Calculations on LaAcN2 (space group Cm) (no spin) with r²SCAN+rVV10 yield a cell volume per atom of 20 Å^3/atom.

With r²SCAN+rVV10, we obtain for BeSnF₄ (space group P3, no. 143) a cell volume per atom of 14 Å^3/atom.

Calculations on a (202̄3)-oriented CrAs surface (space group P6₃/mmc, no. 194) with DFT-r2SCAN yield a work function Φ of 4.7 eV.

With HSE06+D3, we obtain for CdAlSbTe (space group R3m, no. 160) a cell volume per atom of 31 Å^3/atom.

With r²SCAN with independent particles and HSE06's gap, at 589 nm, we obtain for NaCa₆GdF₁₆ (space group P6̄m2, no. 187) (gap: HSE06, wavelength: 589, thickness: 500) a refractive index at 589 nm (for photon energies below the direct gap) of 1.51 and a Δn at 589 nm (for hν < direct Eg) of 0.038.

With DFT-r2SCAN, we obtain for Co₁₀As₃ (space group P6₃/mmc, no. 194) an E_form of 0.0 eV per atom.

With DFT-r2SCAN, we obtain for La₅Ni₂Si₃ (space group Cmcm, no. 63) a ρ_calc of 6.03 g/cm^3, an energy above the lowest-energy combination of other phases of 43 meV per atom, a cohesion energy of 4.92 eV per atom and a DOS at the Fermi level of 0.69 per eV per atom.

With DFT-r2SCAN, we obtain for Ra₂Sc₅In₃O₂ (space group I4/mmm, no. 139) a cell volume per atom of 25 Å^3/atom.

With DFT-r2SCAN, we obtain for Mg₂CdZn₂S₅ (space group P2₁, no. 4) a net spin moment of 0.0 μB/atom.

With r²SCAN+rVV10, we obtain for La₃ReO₆Cl₃ (space group P6₃/m, no. 176) a bulk modulus B0 of 105 GPa.

With DFT-HSE06, we obtain for Na₁₁La₃H₈O₆ (space group Cmmm, no. 65) a calculated band gap with SOC of 4.38 eV and an energy above the lowest-energy combination of other phases of 48 meV per atom.

Calculations on NaMg₂Zr₃ (space group P6̄m2, no. 187) with r²SCAN+rVV10 yield a ρ_calc of 3.96 g/cm^3, an energy above the lowest-energy combination of other phases of 95 meV per atom, a cohesion energy of 3.70 eV per atom and a DOS at the Fermi level of 0.64 per eV per atom.

With DFT-r2SCAN, we obtain for CrCo₂Pt₄ (space group C2/m, no. 12) a highest magnetic moment on any atom of 3.06 μB, a μ0M of 0.22 T, an absolute DOS spin polarization at EF of 54 % and an energy gain of the FM state over the most stable alternative spin configuration of -67 meV per magnetic atom.

With DFT-r2SCAN, we obtain for Mg₃Ni₂ (space group Cmmm, no. 65) a cell volume per atom of 16 Å^3/atom.

With DFT-r2SCAN, we obtain for Co₃B (space group Pnma, no. 62) an E_form of -0.1 eV per atom.

With DFT-r2SCAN, we obtain for Cu3Au-type Pt₃Zn a G of 73 GPa and an elastic modulus of 198 GPa.

Calculations on Na₅SiO₃N (space group P2₁/m, no. 11) with G₀W₀@r²SCAN yield a calculated lowest direct energy gap at the G0W0 level including spin–orbit interaction of 4.16 eV and a calculated minimum direct gap minus fundamental gap from G0W0 with spin-orbit coupling of 0.18 eV.

With DFT-r2SCAN, we obtain for LiSrAlN₂ (space group P2₁/c, no. 14) an ion-clamped dielectric constant (r²SCAN) of 4.98.

Calculations on Zr₂Sb (space group I4/mmm, no. 139) with DFT-r2SCAN yield a bulk modulus B0 of 113 GPa.

Calculations on InClF₂ (space group P1̄, no. 2) with r²SCAN+rVV10 yield a net spin moment of 0.0 μB/atom.

With r²SCAN+U, we obtain for KMnP₃O₉ (space group P6̄c2, no. 188) an E_form of -2.5 eV per atom.

Calculations on Cu₃In₂GaSe₆ (space group C2, no. 5) with r²SCAN+rVV10 yield an E_form of -0.5 eV per atom.

Calculations on MgZnAlO₂(BO₃) (space group P2/m, no. 10) with DFT-r2SCAN yield a cell volume per atom of 9 Å^3/atom.

Calculations on BeGa₂SiN₄ (space group I4̄, no. 82) with DFT-r2SCAN yield a ρ_calc of 4.94 g/cm^3, an energy above the lowest-energy combination of other phases of 28 meV per atom and a cohesion energy of 5.14 eV per atom.

With a learned potential, on a structure that the potential relaxed and DFT didn't, we obtain for NaCdAlS₃ (space group Cc, no. 9) a MLIP-relaxed volume (no DFT relaxation) of 23.47 Å^3/atom, an E_f (MLIP energy and geometry, not DFT-relaxed) of -1.212 eV per atom and an energy relative to competing phases from a machine-learning potential, on a geometry optimized with the potential but not with DFT of 26 meV per atom.

Calculations on a (112̄)-oriented CuPt₂O₃ surface (space group P2/m, no. 10) with PET-MAD, on structures that it relaxed and DFT didn't (remark: on (11−2), with the saddle 0.77 eV below the gas) yield an activation energy for dissociative chemisorption of H₂O(g) (ML potential energies and geometries) of 0.00 eV.

With r²SCAN+rVV10, we obtain for a (011̄2)-oriented Li₃Sb(OH)₆Cl₂ surface (space group R3̄m, no. 166) a surface energy γ of 0.5 J/m².

With DFT-r2SCAN, we obtain for a (130)-oriented orthorhombic CrB surface a work function Φ of 5.0 eV. As measured, CrB (Cmcm) has a work function of 3.03 eV (298 K).

With r²SCAN+rVV10, we obtain for a (010)-oriented Bi₃AsO₆ surface (space group P1̄, no. 2) (against: water) an ionization energy (IE) calculated with a semilocal XC functional of 6.02 eV and an electron affinity Eea calculated with a semilocal XC functional of 3.31 eV.

Calculations on a (001)-oriented LaTiN₂ surface (space group P4/nmm, no. 129) with DFT-r2SCAN yield a work function Φ of 3.1 eV.

With DFT-r2SCAN, we obtain for Cs4CaIn2As4 (space group Pccm) an E_form of -0.7 eV per atom.

With r²SCAN+rVV10, we obtain for Be₆BPO₄N₄ (space group Pnma, no. 62) a net spin moment of 0.0 μB/atom.